OsSe2 (space group Pa-3), neutral Os vacancy, 24-atom cell, Os-rich by PET-OMAD-S (machine-learned potential) → formation energy 1.06 eV
Cd3Se2Te (space group P3m1), S substituting for Se (site 1 of 2), 1 in 18 by r2SCAN → energy of substitution -0.02 eV
CoNiAl<sub>2</sub> (space group P4/mmm, no. 123), platinum substituting for cobalt, 25% Pt by r2SCAN → N(E) within ~0.4 eV of E<sub>F</sub> 0.332 states/eV per atom, spin polarization near E<sub>F</sub> 6.95 %, total magnetization of the cell 2.981 Bohr magnetons, highest spin magnetic moment among all atomic sites 1.059 Bohr magnetons
AlB2-type MgB2 (space group P6/mmm), (11-20) surface, 7.6 Å film by LDA → γ<sub>surf</sub> 2.79 J/m²
α-TiNBr (space group Pmmn), sheet, 1 layer by LDA → electron affinity (EA) 5.95 eV
sillimanite (Al2SiO5) (space group Pnma), Zn substituting for Al (6-fold site), 1 in 8 by r2SCAN → total magnetization of the cell 1 Bohr magnetons, highest spin magnetic moment among all atomic sites 0.169 Bohr magnetons
SrPd<sub>2</sub>As<sub>2</sub> (space group P4/nmm, no. 129), (100) facet, 8.8 Å film by PBEsol → γ<sub>surf</sub> 0.87 J/m²
TiW<sub>4</sub> (space group C2/m, no. 12), (110) facet, 8.4 Å film by EAM (force field) → γ<sub>surf</sub> 2.66 J/m²
Li<sub>2</sub>Co<sub>3</sub>NbO<sub>8</sub> (space group P6<sub>3</sub>mc, no. 186) by PBE → a 5.763 Å, unit cell dimension c 9.344 Å
2H-AlP, (10-10) facet, 6.7 Å film by PBE → average nearest-neighbor distance ⟨d<sub>NN</sub>⟩ 2.315 Å, z<sub>max</sub> − z<sub>min</sub> of the slab's atomic positions 4.898 Å, minimum distance between any two atoms 2.273 Å
Al<sub>5</sub>GaPN<sub>5</sub> (space group Cm, no. 8) by PBEsol → electron effective mass m* 0.36 m₀
TaMo<sub>3</sub>S<sub>6</sub>Se<sub>2</sub> (space group Imm2, no. 44) by optB88-vdW (remark: doubtful) → N(E) within ~0.4 eV of E<sub>F</sub> 0.242 states/eV per atom